Task: estimate the r2SCAN result for a Ga atom (bonded to 4 O at 1.82 to 1.94 Å) in amorphous Ga-Zn-O with Ga:Zn = 1:2 (undefected host, quenched structure no. 4) (remark: such values missed their lab check; a learned potential made the glass).
Answer: quadrupole coupling C_Q of ⁷¹Ga 24.6 MHz and field-gradient asymmetry η 0.37

Q: What does r²SCAN on r²SCAN+rVV10 geometries give for a C atom (bonded to 3 H and C; one of 2 alike) of intact adsorbed AlMe2(OiPr) on hydroxyl-free, siloxane-reconstructed α-quartz SiO<sub>2</sub>(0001) surface (surface coverage 0.70 nm⁻²)?
A: The Bader charge of C (ground state) is 0.03 e, the Bader charge of C (with the core hole, counting its charge) is -1.10 e and the adsorbate's gain of Bader electrons with the core hole (which overstates the charge transfer) is 0.06.

Q: What does HSE06 on r²SCAN geometries give for an O atom (bonded to 2 In and 2 Ga at 1.92 to 2.48 Å) in amorphous In-Ga-O with In:Ga = 1:1 (undefected host, quenched structure no. 7) (remark: such values missed their lab check; a learned potential made the glass)?
A: The quadrupole coupling C_Q of ¹⁷O is 3.52 MHz.

Q: What does r2SCAN give for an O atom (bonded to 1 In and 3 Zn at 1.98 to 2.17 Å) in amorphous In-Zn-O with In:Zn = 1:5 (undefected host, quenched structure no. 3) (remark: such values missed their lab check; a learned potential made the glass)?
A: The quadrupole coupling C_Q of ¹⁷O is 1.33 MHz and the field-gradient asymmetry η is 0.59.

Task: estimate the r2SCAN result for the C-Y pair (C<sub>Al</sub>–Y<sub>Al</sub>) in α-aluminium oxide (charge -1, C1 symmetry, local vibrational mode: the highest of 2 found about its light atoms) (remark: its lab check passed, but had no case like this; the structure may be metastable in r2SCAN).
Answer: harmonic wavenumber 1012 cm-1, harmonic wavenumber (¹³C in place of ¹²C at the defect's C) 984 cm-1 and harmonic wavenumber (¹⁸O in place of ¹⁶O at an O 1.46 Å from the defect's C) 1006 cm-1

Q: What does PBEsol give for the band of the symmetric N-H stretch of weakly hydrogen-bonded NH2 bonded to Si (one mode per cell) at the reacting site before the step N-H* + SiCl4 → N-SiCl3* + HCl on (0001) face of beta-Si<sub>3</sub>N<sub>4</sub> carrying 6.0 NH<sub>2</sub> sites and 6.0 NH sites per nm² (simulation cell of 1.5 nm²) (remark: not checked against measurements)?
A: The infrared intensity (per cell, field normal to the surface) is 2.7 km/mol.

Q: What does transition-state theory with Eckart tunneling on PW6B95-D3(BJ)//ωB97X-D3(BJ) give for the gas-phase reaction AlH(CH<sub>3</sub>)<sub>2</sub> + (CH<sub>3</sub>)<sub>3</sub>CNH<sub>2</sub> → AlH((CH<sub>3</sub>)<sub>3</sub>CNH)(CH<sub>3</sub>) + CH<sub>4</sub> (remark: the same calculation in ωB97M-V missed its lab check on rates)?
A: The log10 of the rate constant in cm³ molecule⁻¹ s⁻¹ (100 °C, high-pressure limit) is -17.0, the log10 of the rate constant in cm³ molecule⁻¹ s⁻¹ (200 °C, high-pressure limit) is -16.7, the log10 of the rate constant in cm³ molecule⁻¹ s⁻¹ (300 °C, high-pressure limit) is -16.5 and the log10 of the rate constant in cm³ molecule⁻¹ s⁻¹ (400 °C, high-pressure limit) is -16.2.

Q: What does RPBE give for Cu diffusion along the Σ13 (510)[001] symmetric tilt grain boundary in fcc Al (remark: the same calculation in r2SCAN missed its lab check; may depend on the cell's width)?
A: The activation energy including any defect formation (along [1-50]) is 1.33 eV, the activation energy in the easiest direction minus the bulk's is -0.78 eV and the activation energy in the easiest direction minus the bulk's, plus the segregation energy is -1.25 eV.

Task: estimate the HSE06 result for Rh incorporated on the Sb sublattice in stibnite antimony(III) sulfide (Wyckoff 4c, CN = 5 (S), d<sub>avg</sub> = 2.70 Å) (remark: this charge state isn't settled).
Answer: distance from the Rh atom to its nearest neighbour, S (charge +2) 2.23 Å, displacement of the Rh atom from the lattice site (charge +2) 0.45 Å, distance from the Rh atom to its nearest neighbour, S (charge 0) 2.23 Å, displacement of the Rh atom from the lattice site (charge 0) 0.34 Å, distance from the Rh atom to its nearest neighbour, S (charge -4) 2.32 Å and displacement of the Rh atom from the lattice site (charge -4) 0.43 Å

Task: estimate the r2SCAN result for a Zn atom (bonded to 4 O; 3.75 Å from the defect) at interstitial H (charge -1; as H on metal; nearest metals Zn at 1.6 Å, In at 2.0 Å, Zn at 2.7 Å, Zn at 2.8 Å and Zn at 3.1 Å) in a-InGaZnO (In:Ga:Zn = 4:2:3) (remark: such values missed their lab check; a learned potential made the glass; usually not the lowest form at this charge; includes a lasting rearrangement of the glass).
Answer: quadrupole coupling C_Q of ⁶⁷Zn 15.2 MHz and field-gradient asymmetry η 0.75

Task: estimate the HSE06-D3(BJ) on r²SCAN+rVV10 geometries result for one Se atom on free-standing monolayer 1H-WSe2 with two Se vacancies, one in each face and as close as they can be (remark: r2SCAN+rVV10 missed the one such barrier measured; bonds of the sheet break open; changing places with one of the sheet's atoms may be far easier; partly strain, at r2SCAN+rVV10's lattice constant).
Answer: energy relative to the free atom (at the transition state for passing through) -3.08 eV and energy relative to an adatom on the pristine sheet (at the transition state for passing through) -1.67 eV

Q: What does HSE06 ΔSCF on r²SCAN+rVV10 geometries give for a C atom (bonded to 3 F and C; one of 2 alike) of intact adsorbed hexafluoroacetylacetone (enol) on bare (10-10) face of AlN (surface coverage 1.08 nm⁻²) (remark: its lab check passed, but had no case like this; at best metastable, as a reacted form is lower; less sure, as electrons probably drifted into a level that the hole pulls down)?
A: The core-level C 1s binding energy (from the vacuum level of the adsorbate-free surface, calibrated to one measured line) is 297.72 eV.

Task: estimate the r²SCAN+rVV10 with HSE06 band edges result for Re incorporated on the Al sublattice in ordered AlSb<sub>0.5</sub>As<sub>0.5</sub> in P-4m2 (ordered alloy, at the chemical-potential limit that minimizes the defect formation energy, μ_Re = -0.21 eV and μ_Al = -0.48 eV referenced to the elements) (remark: not checked against measurements).
Answer: formation energy with Fermi level at valence band top (charge +2) 2.96 eV, formation energy with Fermi level at valence band top (charge +1) 3.10 eV, formation energy with Fermi level at valence band top (charge 0) 3.65 eV, formation energy with Fermi level at valence band top (charge -1) 5.06 eV, formation energy with Fermi level at valence band top (charge -2) 7.03 eV and formation energy with Fermi level in mid gap 3.65 eV

Task: estimate the rev-vdW-DF2 result for an ordered monolayer of the phosphonic acid C12H24F3O3P (R-PO(OH)2 → RPO3H* + H*, R = 12,12,12-trifluorododecyl, H* on a surface anion) on adsorbate-free rutile-type TiO<sub>2</sub>(110) (grafting density 3.92 molecules/nm², 3 per simulation cell) (remark: not checked against measurements; sensitive to the slab's thickness; not every molecule is bonded to the surface; protons moved, so the layer isn't quite the equation's product).
Answer: reaction energy per molecule (from the uncoated surface and the gas, negative if favourable) -3.07 eV and reaction energy per area (from the uncoated surface and the gas, negative if favourable) -12.0 eV/nm²

Q: What does r2SCAN give for BAs (F-43m) with Si on 1.56% of the B sites (5.7×10²⁰ cm⁻³) (periodic array of neutral dopants, at the undoped r2SCAN lattice, site symmetry -43m) (remark: not checked against measurements)?
A: The mean nearest-neighbor distance of Si is 2.272 Å, the displacement of Si from the lattice site is 0.00 Å and the mean nearest-neighbor distance of the replaced atom in the undoped host is 2.072 Å.

Q: What does r²SCAN+rVV10 give for a surface N atom (bonded to 3 Ti; accepting an H bond from N; 0.1 Å below the adsorbate-free surface's top heavy atom) beside reacted NH2 (turned into NH3 (with H from the slab, with no bond to the surface)) on TiN(111), with a full layer of NH in the places of the next N (coverage 1.08 per nm²) (remark: an idealized termination; other products may be lower)?
A: The shortest bond length N-Ti is 1.91 Å, the longest bond length N-Ti is 1.93 Å and the hydrogen-bond length from H to its acceptor (accepted from N) is 2.08 Å.

Task: estimate the PBEsol result for W diffusion along the coincidence interface of Ru(0001) with bcc Ta(110) (6:5 surface cells in registry, relative rotation 19.5°, tantalum strained by 0.2% and -1.8%) (remark: the same calculation in r2SCAN missed its lab check; an idealized interface; metastable, as the host can rebuild around the defect).
Answer: energy of the pair of substitutional W and a vacancy on Ru sites above the most stable state of W there 1.94 eV

Q: What does r2SCAN give for an In atom (with a share of the trapped electrons; neighbours O at 2.14, 2.16 and 2.26 Å; nearest metal Zn at 2.56 Å; 3.63 Å from the defect) at interstitial H (charge -1; as a hydroxyl; nearest metals Zn at 2.3 Å, Zn at 2.4 Å, Ga at 2.6 Å, Zn at 2.6 Å and In at 3.0 Å) in a-InGaZnO (In:Ga:Zn = 1:3:6) (remark: not checked against measurements; a learned potential made the glass; metals trap two of the electrons, and in HSE06 such forms are almost never as stable as charge +1; includes a lasting rearrangement of the glass; without the cell's charged background, about 0.2 eV higher per unit of positive charge; with the core hole its sign may differ)?
A: The initial-state In 1s binding-energy shift (relative to its element's mean in the defect-free film) is 0.32 eV and the initial-state In 1s binding-energy shift (relative to the same atom without the defect) is -0.13 eV.

Task: estimate the RPBE at r²SCAN's lattice result for the O-O pair (O<sub>C</sub>–O<sub>C</sub>) in 4H-carborundum in P6<sub>3</sub>mc (4H polytype, charge -1, C1 symmetry, local vibrational mode: the only one found about its light atoms, in a phonon gap) (remark: its lab check passed, but had no case like this).
Answer: harmonic wavenumber 679 cm-1

Q: What does HSE06 give for a phosphorus vacancy near the interface of Al<sub>2</sub>O<sub>3</sub> with the In-terminated (001) surface of InP (7.9 Å into the InP from interface 2, the lower cation-terminated (001) face of InP against Al2O3, at a site bonded to 4 In) (remark: one site in one model; a metastable level; this method missed its lab check; includes rebonding)?
A: The vertical level above valence band of InP (charge +2 to +1) is 0.80 eV, the relaxation energy after the vertical transition (charge +2 to +1) is 0.64 eV and the mass-weighted displacement ΔQ between the charge states (+2/+1) is 15.2 amu^½ Å.

Q: What does r²SCAN + transition-state theory with a kT/h prefactor give for a near-interface Si dangling bond with two O and one Si back-bonds at SiO<sub>2</sub> on Si(110) (1.4 Å into the amorphous SiO2 from interface 1, total charge 0, reaction: Si-F + H2O → Si-OH + HF) (remark: one path at one site in one model; a route with other bond changes is lower; the products have a lower arrangement; not checked against measurements)?
A: The log10 of the zero-point-corrected reverse rate per second (at 125 °C) is 4.7 and the log10 of the zero-point-corrected reverse rate per second (at 400 °C) is 8.3.

Q: What does PBEsol ΔSCF on r²SCAN+rVV10 geometries give for a surface Co atom (bonded to 9 Co, and to 2 C of the adsorbate; 0.1 Å above the adsorbate-free surface's top heavy atom; one of 2 alike) beside intact adsorbed Pt(MeCp)Me3 on bare Co(0001) (coverage 1.19 per nm²) (remark: its lab check passed, but had no case like this; at best metastable, as a reacted form is lower; about the mean of a spin-split line)?
A: The core-level Co 2p3/2 binding-energy shift (relative to the substrate's own line) is -0.16 eV.

Task: estimate the rev-vdW-DF2 on r²SCAN+rVV10 geometries result for the reaction Ge-Ge + H2 → Ge-H + H-Ge of one molecule with one Ge-Ge bond in amorphous GeSe (mean over 3 typical bonds) (remark: barely checked against measurements; a learned potential made the glass; probably about 0.2 eV too low, to judge by coupled cluster on molecules; many such bonds gave no path; a higher saddle may lie on the way; at some sites it includes a lasting rearrangement of the glass).
Answer: transition-state energy (relative to the free gas and the empty glass) 1.20 eV

Q: What does r2SCAN give for the Cl-N pair (Cl<sub>S</sub>–N<sub>S</sub>) in 2H-molybdenum(IV) sulfide (2H polytype, at the measured lattice, charge 0, C3v symmetry, local vibrational mode: the 2nd highest of 3)?
A: The harmonic wavenumber is 567 cm-1 and the harmonic wavenumber (¹⁵N in place of ¹⁴N at the defect's N) is 551 cm-1.